DFT results

When zirconium-doped Pca2_1 HfO$_{2}$ (75% of cation sites) with the dopants filling neighbouring cation planes perpendicular to the polar c axis successively (no external stress, supercell composition Zr$_{24}$Hf$_{8}$O$_{64}$) is calculated with DFT (LDA), the mean static relative permittivity at constant strain is 23.6, the ε$_{11}$^S (static, a = long axis) is 20.7, the strain-clamped static dielectric constant ε$_{bb}$ is 26.0 and the static dielectric tensor component ε$_{33}$ at fixed strain, with 3 along the polar axis c is 24.2.
We ran DFT-PBEsol on monoclinic P21/c Hf$_{0.5}$Zr$_{0.5}$O$_{2}$ doped with 6.25% Ge on the cation sites (ε$_{xx}$ = ε$_{yy}$ = +3% referred to the polar phase's (001) plane, this phase's own lowest-energy orientation, one SQS realization, Hf$_{15}$Zr$_{15}$Ge$_{2}$O$_{64}$) (remark: not checked against measurements) and found that its mean static relative permittivity at constant strain is 20.0, its ε$_{r}$,⊥ (static, clamped), long axis and twofold axis in the film's plane is 21.8, its mean optical dielectric constant is 5.09, its lowest principal static κ at fixed strain is 17.4, its ε$_{2}$^S (static, ε$_{1}$^S ≤ ε$_{2}$^S ≤ ε$_{3}$^S, principal values) is 20.7 and its largest principal static ε$_{r}$ at constant strain is 21.9.
When monoclinic P21/c HfO$_{2}$ doped with 18.8% Ge on the cation sites (relaxed lattice parameters and positions (zero stress), one Hf$_{26}$Ge$_{6}$O$_{64}$ SQS, no configurational averaging) is calculated with DFT-PBEsol, the mean static relative permittivity at constant strain is 18.6, the lowest principal static κ at fixed strain is 16.0, the ε$_{2}$^S (static, ε$_{1}$^S ≤ ε$_{2}$^S ≤ ε$_{3}$^S, principal values) is 19.0 and the largest principal static ε$_{r}$ at constant strain is 20.9.
We ran DFT-r2SCAN on Gd-doped m-ZrO$_{2}$ (P21/c), 12.5 cat% Gd, with 3.12% compensating O vacancies (relaxed lattice parameters and positions (zero stress), one Zr$_{28}$Gd$_{4}$O$_{62}$ SQS, no configurational averaging) and found that its mean static relative permittivity at constant strain is 20.1, its lowest principal static κ at fixed strain is 17.3, its ε$_{2}$^S (static, ε$_{1}$^S ≤ ε$_{2}$^S ≤ ε$_{3}$^S, principal values) is 20.7 and its largest principal static ε$_{r}$ at constant strain is 22.3.
When HfO$_{2}$ (polar orthorhombic, Pca2_1) co-doped with La on 3.12% and Al on 3.12% of cation sites, with charge-compensating vacancies on 1.56% of the O sublattice (relaxed lattice parameters and positions (zero stress), one Hf$_{30}$LaAlO$_{63}$ SQS, no configurational averaging) is calculated with DFT-PBEsol, the mean static relative permittivity at constant strain is 22.6, the ε$_{11}$^S (static, a = long axis) is 20.7, the strain-clamped static dielectric constant ε$_{bb}$ is 23.8 and the static dielectric tensor component ε$_{33}$ at fixed strain, with 3 along the polar axis c is 23.3.
We ran DFT-PBEsol on Ca-doped m-HfO$_{2}$ (P21/c), 3.12 cat% Ca, with 1.56% compensating O vacancies (ε$_{xx}$ = ε$_{yy}$ = -2% referred to the polar phase's (111) plane, this phase's own lowest-energy orientation, one SQS realization, Hf$_{31}$CaO$_{63}$) (remark: not checked against measurements; the monoclinic phase is strongly distorted) and found that its mean static relative permittivity at constant strain is 20.9, its ε$_{r}$,⊥ (static, clamped), long axis ~55° and twofold axis ~55° to the film's normal, normal within its acute angle is 20.3, its mean optical dielectric constant is 4.88, its lowest principal static κ at fixed strain is 15.6, its ε$_{2}$^S (static, ε$_{1}$^S ≤ ε$_{2}$^S ≤ ε$_{3}$^S, principal values) is 20.4 and its largest principal static ε$_{r}$ at constant strain is 26.6.
When the perovskite phase of CaTiO$_{3}$ ((110) film clamped to the lattice of SrRuO3, space group Pna21, pseudocubic axes a ≤ b, single domain at 0 K and fixed strain) is calculated with r²SCAN+rVV10 with PBEsol's Born charges and ε∞ (remark: this method missed its lab check; the cell is polar, so this may be a frozen ferroelectric's response; r2SCAN+rVV10 overestimates undoped CaTiO3's permittivity), the isotropic average of the static dielectric tensor is 153, the static ε$_{r}$ perpendicular to the film surface is 176, the static dielectric constant along a is 201, the static relative permittivity along the b axis is 201 and the static k value in the c direction is 56.4.
We ran r²SCAN+rVV10 on t-ZrO$_{2}$:Er (P42/nmc) with 6.25% Er on the cation sublattice and 1.56% charge-compensating V_O on the O sublattice (ε$_{xx}$ = ε$_{yy}$ = -2% referred to the polar phase's (001) plane, this phase's own lowest-energy orientation, one SQS realization, Zr$_{30}$Er$_{2}$O$_{63}$) (remark: this method missed its lab check) and found that its mean static relative permittivity at constant strain is 34.5, its static ε^S$_{33}$ in the film frame, with the fourfold axis in the film plane is 43.5, its lowest principal static κ at fixed strain is 20.7, its ε$_{2}$^S (static, ε$_{1}$^S ≤ ε$_{2}$^S ≤ ε$_{3}$^S, principal values) is 38.5 and its largest principal static ε$_{r}$ at constant strain is 44.4.